First-principles data

formula, space group, system, method, result
LuAl3O6, R3, -, DFT (r2SCAN), lowest ω_opt(Γ) (< 0 if imaginary) 157.0 cm⁻¹
InAlN2, P3m1, +1.5% uniaxial strain along [0001], DFT (PBEsol), lowest ω_opt(Γ) (< 0 if imaginary) 141.8 cm⁻¹
Cd1 I1 Mg1 P1, "P3m1, trigonal", -, DFT (LDA), lowest ω_opt(Γ) (< 0 if imaginary) 30.49 cm⁻¹
niobium diselenide (NbSe2), -, "2D form, +1.2% biaxial strain in its plane", DFT (PBE), lowest ω_opt(Γ) (< 0 if imaginary) 122.0 cm⁻¹
strontium tin telluride SrSnTe3, "P63/mmc, hexagonal", -, DFT (PBEsol), lowest ω_opt(Γ) (< 0 if imaginary) -50.05 cm⁻¹
scandium indium gallium oxide Sc2InGaO6, "P-3m1, trigonal", "+1.5% uniaxial strain along [0001], other dimensions held", DFT (PBE), lowest ω_opt(Γ) (< 0 if imaginary) 56.03 cm⁻¹; mean high-frequency relative permittivity 4.814; long-wavelength index of refraction (isotropic average) 2.194
Mo1 S2 Se2 W1, -, "2D form, +0.75% biaxial strain in its plane", DFT (PBEsol), lowest ω_opt(Γ) (< 0 if imaginary) 114.6 cm⁻¹
Mo2 S1 Se3, -, "2D form, +4% uniaxial strain along a shortest lattice vector, other dimensions held", Stillinger-Weber (force field), lowest ω_opt(Γ) (< 0 if imaginary) 123.9 cm⁻¹
zirconium hafnium oxide Zr3HfO8, "R-3m, rhombohedral", -, SevenNet-0 (machine-learned potential), lowest ω_opt(Γ) (< 0 if imaginary) 77.53 cm⁻¹
zinc aluminum oxide Zn2Al2O5, "P63/mmc, hexagonal", -, SevenNet-0 (machine-learned potential), lowest ω_opt(Γ) (< 0 if imaginary) 40.32 cm⁻¹
δ′-LiAl3, "Pm-3m, cubic", "+1.5% uniaxial strain along [111], other dimensions held", DFT (PBEsol), lowest ω_opt(Γ) (< 0 if imaginary) 206.9 cm⁻¹
hcp Al, P63/mmc, +3% shear strain between [1-100] and [11-20], DFT (LDA), lowest ω_opt(Γ) (< 0 if imaginary) 144.6 cm⁻¹
Li2 Nb1 O6 Sb1, "P4/m, tetragonal", -, SevenNet-l3i5 (machine-learned potential), lowest ω_opt(Γ) (< 0 if imaginary) -188.1 cm⁻¹
thallium lead iodide (TlPbI3), "Pm-3m, cubic", -, DFT (PBEsol), lowest ω_opt(Γ) (< 0 if imaginary) -40.46 cm⁻¹; ne − no 0.000
scandium gallium germanide Sc3GaGe, "Pm-3m, cubic", -, DFT (PBE), lowest ω_opt(Γ) (< 0 if imaginary) -57.22 cm⁻¹
potassium lithium niobium oxide KLiNb2O6, "R3, rhombohedral", -, DFT (PBE), lowest ω_opt(Γ) (< 0 if imaginary) 35.18 cm⁻¹; mean high-frequency relative permittivity 4.953; long-wavelength index of refraction (isotropic average) 2.225; ne − no -0.142